DFT results

compound & space group & functional & result \\
\hline
ZrNi3Zn9 & C2/m & r²SCAN & unscreened Drude plasma energy 3.68 eV; minimum unscreened plasma energy over polarizations 3.48 eV; lowest-energy plasmon 13.44 eV; Q_LSP (−ε′/ε″) at 633 nm 0.25; solar energy absorption of an opaque layer 36 %; visible light transmission (VLT) through a 10 nm film 26 % \\
Rb2Se3Te2 & C2/m, No. 12 & r²SCAN+rVV10 & unscreened Drude plasma energy 3.12 eV; minimum unscreened plasma energy over polarizations 0.38 eV; lowest-energy plasmon 2.97 eV; onset of interband transitions 0.31 eV; width of the transparent region above the plasmon frequency 0.00 eV; solar energy absorption of an opaque layer 58 % \\
GaNiSb & F-43m, No. 216 & r²SCAN & unscreened Drude plasma energy 5.89 eV; lowest-energy plasmon 15.85 eV; solar energy absorption of an opaque layer 41 %; visible light transmission (VLT) through a 10 nm film 12 %; mean imaginary dielectric constant ε₂ due to interband transitions at wavelengths of 800 to 2500 nm 16 \\
MgP4Ru6 & P-6m2, No. 187 & r²SCAN & unscreened Drude plasma energy 3.29 eV; solar energy absorption of an opaque layer 45 %; visible light transmission (VLT) through a 10 nm film 22 %; mean imaginary dielectric constant ε₂ due to interband transitions at wavelengths of 800 to 2500 nm 37 \\
Mg8Pd2Sn & C2/m, No. 12 & r²SCAN & unscreened Drude plasma energy 4.67 eV; minimum unscreened plasma energy over polarizations 4.24 eV; lowest-energy plasmon 10.53 eV; Q_LSP (−ε′/ε″) at 633 nm 1.1; solar energy absorption of an opaque layer 23 %; visible light transmission (VLT) through a 10 nm film 22 % \\
BLa2Pt8 & Amm2, No. 38 & r²SCAN & unscreened Drude plasma energy 3.36 eV; minimum unscreened plasma energy over polarizations 2.50 eV; lowest-energy plasmon 13.13 eV; Q_LSP (−ε′/ε″) at 633 nm 0.14; solar energy absorption of an opaque layer 39 %; visible light transmission (VLT) through a 10 nm film 19 % \\
CuLaNi2 & R-3m, No. 166 & r²SCAN & unscreened Drude plasma energy 4.70 eV; minimum unscreened plasma energy over polarizations 2.95 eV; lowest-energy plasmon 8.34 eV; Q_LSP (−ε′/ε″) at 633 nm 0.14; solar energy absorption of an opaque layer 40 %; visible light transmission (VLT) through a 10 nm film 26 % \\
LaSc5Al3 & P63/mcm & r²SCAN & unscreened Drude plasma energy 2.47 eV; minimum unscreened plasma energy over polarizations 1.56 eV; lowest-energy plasmon 13.29 eV; Q_LSP (−ε′/ε″) at 633 nm 0.05; solar energy absorption of an opaque layer 44 %; visible light transmission (VLT) through a 10 nm film 29 % \\